DFT results

| Compound | Symmetry | System | Functional | Remark | Result |
|---|---|---|---|---|---|
| W3SeS4Te | Cm | - | MS0 | doubtful: it includes the strain energy of another functional's geometry | energy of mixing from W3Se5Te and W3S5Te in the Cm structure -2.695 meV/atom |
| Ta6RhPt5 | Immm | - | HSE06 | - | density of states within about 0.4 eV of the Fermi level 0.432 states/eV per atom |
| Pt3Cu4 | I4/mmm | (100) surface, 4.1 Å film | PET-OMat-S (machine-learned potential) | - | surface energy 1.8 J/m² |
| Al7As5Sb2 | Imm2 | Ge dopant on an As site (site 2 of 3), 20% Ge substitution | HSE06 | - | computed gap between filled and empty levels 0.000 eV |
| VOF2 | Imm2 | - | rev-vdW-DF2 | - | magnetic moment 0.2 μB per atom |
| Ca2RhIr3Sn4 | C222 | As substituting for Sn (site 2 of 3), 1 in 12 | r2SCAN | - | substitution energy -0.1 eV |
| SrScP(100) | P4/nmm | film 10.4 angstroms in thickness | r2SCAN | - | surface energy 0.8 J/m² |
| La4BiAsSe2 | P2/m | - | r2SCAN | - | density of states within about 0.4 eV of the Fermi level 0.442 states/eV per atom |
| Pt3Al2(0001) | P63/mmc | film 13.0 angstroms in thickness | r2SCAN | - | mean distance to the nearest neighbour 2.533 Å; distance between the film's outermost nuclei 10.58 Å; shortest distance between two atoms 2.471 Å |
| Ru2Ir3Co2(100) | C2/m | film 8.7 angstroms in thickness | vdW-DF2 | - | magnetic moment 0.5 μB per atom |
| Cs5AuAsP | R3m | - | r2SCAN | - | bulk modulus 18 GPa |
| Ag3Al7(110) | C2/m | film 5.8 angstroms in thickness | r2SCAN | - | mean distance to the nearest neighbour 2.646 Å; distance between the film's outermost nuclei 5.504 Å; shortest distance between two atoms 2.625 Å |
| Cd3S2Se | Immm | neutral Se-on-S antisite, 30-atom cell, from the pure elements | r2SCAN | - | formation energy 0.2 eV |
| HfTa4Ir5 | P4/mmm | (110) surface, 8.1 Å film | PBEsol | - | density of states within about 0.2 eV of the Fermi level 0.853 states/eV per atom |
| NiTeO2 | R-3m | neutral Te-on-Ni antisite, 32-atom cell | r²SCAN+rVV10 | doubtful | net spin moment of the cell 1.927 μB |
| LaPd6Cu6 | C2/m | neutral Pd vacancy (site 3 of 3), 26-atom supercell | optB88-vdW | - | density of states within about 0.4 eV of the Fermi level 0.338 states/eV per atom |
| Y6Si2AsTe3 | P-1 | neutral Y vacancy (next to 3 Si and 3 Te), 36-atom cell, from the pure elements | HSE06 | doubtful: it includes the strain energy of another functional's geometry | formation energy 4.7 eV |
| Cs2SnBr2Cl2I2 | Fmmm | - | LDA | doubtful | hole mass (harmonic mean over directions) 1.041 m_e |
| Ag3Sn | - | (100) film, ~9 Å thick ({11-20} of the parent hexagonal lattice), outermost Ag replaced by Pd | r2SCAN | doubtful | density of states within about 0.2 eV of the Fermi level 0.361 states/eV per atom |
| SnGe2N4 | I-42d | In substituting for Sn, 1 in 4 | LDA | - | net spin moment of the cell 1 μB; largest spin moment on one atom 0.109 μB |
| InGaTe(11-20) | P3m1 | film 8.3 angstroms in thickness | HSE06 | doubtful: it includes the strain energy of another functional's geometry | surface energy 0.2 J/m² |
| Na2CrO4 (sodium chromate) | I-42m | neutral Cr vacancy, 28-atom supercell, elemental reference states | r2SCAN | doubtful | formation energy 14.5 eV |
| InSnBr3 | R-3 | - | HSE06 | - | computed smallest direct gap 2.596 eV |
| Au3CuIn | Pmmn | - | HSE06 | - | density of states within about 0.2 eV of the Fermi level 0.282 states/eV per atom |
| K2AlH5 | P4/mmm | neutral H vacancy (1-fold site), 32-atom supercell | PBEsol | - | net spin moment of the cell 1 μB; largest spin moment on one atom 0.035 μB |
| K2VBr6 | Fm-3m | - | r2SCAN | - | lattice constant a 10.32 Å |
| CsCrSe2 | R-3m | neutral Se vacancy, 52-atom cell | RS-DDH | - | computed gap between filled and empty levels 0.392 eV; net spin moment of the cell 41 μB; largest spin moment on one atom 3.542 μB |
| Sr2Au4AgZn3 | P-4m2 | neutral Au vacancy (site 3 of 3), 30-atom supercell | PBEsol | - | density of states within about 0.4 eV of the Fermi level 0.402 states/eV per atom |
| Ba3Zn2P4(010) | C2/m | film 4.3 angstroms in thickness | HSE06 | - | computed smallest direct gap 0.843 eV |
| ZrSnS3Se | C2/m | neutral S-on-Sn antisite defect (next to 6 S), 24-atom supercell, elemental reference states | HSE06 | doubtful: it includes the strain energy of another functional's geometry | formation energy 3.0 eV |
| VTc | Pm-3m | (110) surface, 4.2 Å film | HSE06 | doubtful: it includes the strain energy of another functional's geometry | surface energy 3.3 J/m² |
| Pb2ScTaO6 (lead scandium tantalate) | Pmm2 | - | PBE0 | - | computed widest gap near the Fermi level 4.195 eV; computed gap between filled and empty levels 4.195 eV |